Simulation summary

PBEsol predicts that perovskite SrTiO3 with 2 interstitial H and 1 Sr vacancy in 4 formula units (lowest arrangement found, stress-free, space group Cm, pseudocubic axes a ≤ b ≤ c) (remark: the same calculation in r2SCAN+rVV10 missed its lab check; the cell is polar, so this may be a frozen ferroelectric's response; omits the quantum motion that keeps real SrTiO3 non-polar) has a soft-mode wavenumber along a of 112 cm^-1, a soft TO mode frequency for E ∥ b of 90 cm^-1, a frequency of the c-polarised soft phonon of 69 cm^-1, a relative weight of the soft mode in the phonon part of the permittivity (E ∥ a) of 0.17, a soft-mode fraction of the ionic dielectric tensor component ε_ion,bb of 0.14 and a soft-mode dielectric strength normalised to the sum over all polar phonons (E ∥ c) of 0.14.
HSE06 on r²SCAN geometries predicts that an O atom (bonded to 3 In and 1 Zn; 3.75 Å from the defect) at interstitial H (charge -1; as H on metal; nearest metals In at 1.8 Å, In at 1.9 Å, Zn at 2.9 Å, In at 3.0 Å and Zn at 3.4 Å) in a-InZnO (In:Zn = 2:1) (remark: such values missed their lab check; a learned potential made the glass; usually not the lowest form at this charge) has a ¹⁷O C_Q of 3.53 MHz.
HSE06 on r²SCAN geometries gives a Zn atom (bonded to 4 O; 2.82 Å from the defect) at interstitial H (charge -1; as a hydroxyl; nearest metals Zn at 2.5 Å, Ga at 2.7 Å, Ga at 2.8 Å, Zn at 2.8 Å and In at 2.9 Å) in amorphous InGaZnO4 quenched at 3 K/ps (remark: such values missed their lab check; a learned potential made the glass; metals trap two of the electrons, and in HSE06 such forms are almost never as stable as charge +1) a C_Q (e²qQ/h) of ⁶⁷Zn of -31.1 MHz.
r²SCAN-D4//ωB97X-D3(BJ) gives the reaction MoHF5(g) + e⁻ → MoF5⁺(g) + H(g) + 2e⁻ (remark: not checked against measurements) an Eth (thermochemical, 0 K) of 11.07 eV.